formula, space group, method, VRH shear modulus G [GPa], VRH Young's modulus [GPa], ν_H, longitudinal acoustic velocity (polycrystalline average) [km/s], polycrystalline shear wave velocity [km/s], Debye temperature from elastic wave velocities [K]
MnFePd2Ni4, Pmm2, PET-OMat-S (machine-learned potential), 78.87, 196.9, 0.248, 5.020, 2.905, 414.7